| compound | space group | case | method | remark | highest zone-center phonon [cm⁻¹] |
|---|---|---|---|---|---|
| Ga3AlIn2As6 | #1 | cell parameters taken from In2AlGa3P6 | PBEsol | without LO-TO splitting | 410 |